tetragonal KNaO5SmTa(1 0 0) surface (P4/nmm), 11.3 Å film; PBEsol; net magnetic moment 0.56 μB per atom
Fe2Pt3 (Fdd2), (010) surface, 9.7 Å film; HSE06 (remark: doubtful: the cells may differ in a second way, such as a distortion that only some of them made, so their differences needn't come from the stated change); net magnetic moment 1.62 μB per atom
trigonal Co3RhRu2(11-20) surface (P3m1), 7.9 Å film; r2SCAN; net magnetic moment 1.17 μB per atom
hexagonal AlFe3Y2 (P63/mmc); vdW-DF2; net magnetic moment 0.69 μB per atom
tetragonal Al3CoCuNi(1 1 0) surface (P4mm), 4.1 Å film; HSE06; net magnetic moment 0.33 μB per atom
RhCo (C2/m), (001) surface, 4.3 Å film; PBEsol; net magnetic moment 1.41 μB per atom
orthorhombic MnTiV2(1 0 0) surface (Immm), 7.3 Å film; r2SCAN (remark: doubtful); net magnetic moment 0.61 μB per atom
rhombohedral Pd2SnTi2(0001) surface (R-3m), 9.5 Å film; r2SCAN+D3(BJ)-ATM; net magnetic moment 0.17 μB per atom
Co2IrNi, thin (11-20)-oriented layer, about 8 Å thick, with Pt for the outermost Co; r2SCAN; net magnetic moment 1.06 μB per atom
Co2AlSi, (110) film, about 8 Å thick (on the ordered crystal's own axes), with In for the outermost Al; HSE06; net magnetic moment 0.38 μB per atom
FeCoSi (Pnma), (010) surface, 5.6 Å film; LDA; net magnetic moment 0.97 μB per atom
monoclinic AlCrSe3 (P21/m); rVV10; net magnetic moment 0.60 μB per atom
tetragonal CCo2RuSc (P4/mmm); LAK; net magnetic moment 0.41 μB per atom
rhombohedral F2NpO2 (R-3m), 2D form, 1 layer; r2SCAN+rVV10; net magnetic moment 0.20 μB per atom
PbMn2I6 (C2/m), sheet, 1 layer; LDA; net magnetic moment 1.11 μB per atom
tetragonal BaFe2O6Sr2 (I4/mmm); HSE06 (remark: not the ground state); net magnetic moment 0.91 μB per atom